Simulation summary

N on Si's site near the interface of pseudomorphic Si0.75Ge0.25 on Si(001), located in Si, interface 1 at a distance of 7.2 Å by r²SCAN (remark: one site in one model; the same calculation in HSE06 missed its lab check) → transition level above valence band of Si0.75Ge0.25 (0/-1) 0.41 eV
SiO2/Si0.75Ge0.25(110) interface with the Si0.75Ge0.25 strained to Si, Si dangling bond (backed by three Si, a centre of the Pb family) with added O near the interface, in the Si0.75Ge0.25, 0.8 Å away from interface 2 by HSE (remark: one site in one model; a lower structure may be missing; the passivant also bonds to other atoms; the defect moves or rebonds away from this site; this method missed its lab check) → transition level above valence band of Si0.75Ge0.25 (+1/0) 0.32 eV